DFT results

Na₃BaSr₂Sb₂As (space group Amm2) / r2SCAN+rVV10 shifted to the HSE06 gap / zero-frequency electronic refractive index 2.84 / optical dielectric constant 8.04 / real part of the complex refractive index at 589 nm 3.65 / static electronic birefringence 0.012 / birefringence at 589 nm 0.207 / direct-transition absorption onset at α = 1 × 10⁴ cm⁻¹ 1.68 eV
Rb₃InBr₆ (space group P2₁/c) / r2SCAN+rVV10 shifted to the HSE06 gap / zero-frequency electronic refractive index 1.73 / optical dielectric constant 3.00 / real part of the complex refractive index at 589 nm 1.77 / static electronic birefringence 0.005 / birefringence at 589 nm 0.005 / ν_d 28
Sr2MgRhO5 (space group Cmc21) / r2SCAN shifted to the HSE06 gap / zero-frequency electronic refractive index 2.54 / optical dielectric constant 6.46 / static electronic birefringence 0.895 / birefringence at 589 nm 2.204 / direct-transition absorption onset at α = 1 × 10⁴ cm⁻¹ 1.63 eV / theoretical onset–gap separation (E_onset − E_gap) 0.05 eV
AgBi₂F₁₂ (space group P1̄) / r2SCAN+rVV10 shifted to the HSE06 gap / zero-frequency electronic refractive index 1.69 / optical dielectric constant 2.86 / real part of the complex refractive index at 589 nm 1.74 / static electronic birefringence 0.080 / birefringence at 589 nm 0.106 / ν_d 14
Rb₂KPuCl₆ (space group P2₁/c) / r2SCAN+rVV10 shifted to the HSE06 gap / zero-frequency electronic refractive index 1.57 / optical dielectric constant 2.48 / real part of the complex refractive index at 589 nm 1.59 / static electronic birefringence 0.005 / birefringence at 589 nm 0.005 / ν_d 57
Y3NTe3 (space group P21/c) / r2SCAN+rVV10 shifted to the HSE06 gap / zero-frequency electronic refractive index 2.84 / optical dielectric constant 8.08 / real part of the complex refractive index at 589 nm 3.35 / static electronic birefringence 0.147 / birefringence at 589 nm 0.425 / direct-transition absorption onset at α = 1 × 10⁴ cm⁻¹ 2.16 eV
Tl₅SbS₄Cl₂ (space group Amm2) / r2SCAN+rVV10 shifted to the HSE06 gap / zero-frequency electronic refractive index 2.52 / optical dielectric constant 6.37 / real part of the complex refractive index at 589 nm 2.92 / static electronic birefringence 0.281 / birefringence at 589 nm 0.762 / direct-transition absorption onset at α = 1 × 10⁴ cm⁻¹ 2.26 eV
RbMnI₃ (space group P1̄) / r2SCAN+U+rVV10 shifted to the HSE06 gap / zero-frequency electronic refractive index 1.86 / optical dielectric constant 3.45 / real part of the complex refractive index at 589 nm 1.91 / static electronic birefringence 0.035 / birefringence at 589 nm 0.042 / ν_d 22
Na₂TlCeI₆ (space group R3) / r2SCAN+U shifted to the HSE06 gap / zero-frequency electronic refractive index 1.86 / optical dielectric constant 3.47 / real part of the complex refractive index at 589 nm 1.91 / static electronic birefringence 0.004 / birefringence at 589 nm 0.004 / ν_d 26
C₁₀H₁₆ClNO (space group P2₁) / r2SCAN+rVV10 shifted to the HSE06 gap / zero-frequency electronic refractive index 1.67 / optical dielectric constant 2.79 / real part of the complex refractive index at 589 nm 1.70 / static electronic birefringence 0.145 / birefringence at 589 nm 0.163 / ν_d 33
BaCaMnTe₃ (space group Cmcm) / r2SCAN+rVV10 shifted to the HSE06 gap / zero-frequency electronic refractive index 2.54 / optical dielectric constant 6.46 / real part of the complex refractive index at 589 nm 2.82 / static electronic birefringence 0.043 / birefringence at 589 nm 0.116 / direct-transition absorption onset at α = 1 × 10⁴ cm⁻¹ 2.56 eV
Sr₂NiTeO₆ (space group Fm3̄m) / r2SCAN+U shifted to the HSE06 gap / zero-frequency electronic refractive index 1.94 / optical dielectric constant 3.77 / real part of the complex refractive index at 589 nm 1.98 / ν_d 34 / direct-transition absorption onset at α = 1 × 10⁴ cm⁻¹ 4.50 eV / theoretical onset–gap separation (E_onset − E_gap) 0.91 eV